formula; space group; case; theory; remark; result; lab value
CdGa4P4S; R3m; at 300 K; DFT (r2SCAN); -; "third-order anharmonic force in classically sampled thermal configurations as a percent of the harmonic force 16; percentage share of four-phonon interactions in the scattering of heat-conducting phonons 15; coherence contribution to lattice thermal conductivity in percent 0.00"; -
MnF₃; C2/c; -; r²SCAN+U and HSE06; -; static dielectric constant κ 6.0; -
Y₅Nb₂O₁₂; C2/m; -; DFT (r2SCAN); -; "upper limit of the phonon spectrum 763 cm-1; centroid of the phonon DOS 336 cm-1; TD derived from the average phonon frequency 645 K; largest gap in the vibrational density of states (VDOS) 0 cm-1; ZPE 62.6 meV per atom; cv at 298 K 0.454 J g⁻¹ K⁻¹"; -
In₂Te₃; Cc; holes; HSE06+SOC; -; maximum PF/τ at 600 K with a Seebeck coefficient of at least 100 μV/K in magnitude 10 ×10¹⁰ W/(m K² s); -
BiVO₄; Pnna; -; DFT (r2SCAN); -; upper limit of the phonon spectrum 924 cm-1; -
wollastonite (CaSiO₃); P1̄; -; DFT (r2SCAN); -; "isotropic average of the static dielectric tensor 7.0; mean energy ⟨ħω⟩ of the polar phonon modes 69 meV; average phonon energy ⟨ħω⟩ 57 meV"; static permittivity = 6 (wollastonite, at 10 kHz)
Ba2CaWO6; Fm-3m; -; DFT (r2SCAN); -; "nearest-neighbour W–O distance 1.92 angstrom; nearest-neighbour Ca–O distance 2.28 angstrom; nearest-neighbour Ba–O distance 2.98 angstrom"; -
CaYbH₂Cl₂; P4mm; 300 K; DFT (r2SCAN); -; "lattice thermal conductivity κL in the a direction 3.7 W/(m K); κph ∥ b 3.7 W/(m K); κL,c 1.2 W/(m K)"; -
α-BeH₂; Ibam; holes; r²SCAN+SOC; -; "Seebeck coefficient α for a doping density of 1e+18/cm³ at 600 K 758 μV K⁻¹; Seebeck coefficient α for a doping density of 1e+19/cm³ at 600 K 559 μV K⁻¹; Seebeck coefficient α for a doping density of 1e+20/cm³ at 600 K 362 μV K⁻¹; Seebeck coefficient α for a doping density of 1e+21/cm³ at 600 K 175 μV K⁻¹"; -
double perovskite Sr₂YTaO₆; -; 300 K; DFT (r2SCAN); -; "third-order anharmonic force in classically sampled thermal configurations as a percent of the harmonic force 15; percentage share of four-phonon interactions in the scattering of heat-conducting phonons 11; coherence contribution to lattice thermal conductivity in percent 16"; -
LiCaVO4; Cmcm; at 300 K; DFT (r2SCAN); -; "median MFP of heat-carrying phonons 21 nm; median group speed of heat-conducting phonon modes 3.3 km s⁻¹; median heat-carrier lifetime 5.6 ps"; -
Li₃NbO₄; Pmn2₁; holes; r²SCAN+SOC; The holes are so heavy that they may hop rather than move in bands, which the calculation assumes; "Seebeck coefficient α for a doping density of 1e+18/cm³ at 300 K 793 μV K⁻¹; Seebeck coefficient α for a doping density of 1e+19/cm³ at 300 K 595 μV K⁻¹; Seebeck coefficient α for a doping density of 1e+20/cm³ at 300 K 398 μV K⁻¹; Seebeck coefficient α for a doping density of 1e+21/cm³ at 300 K 212 μV K⁻¹"; -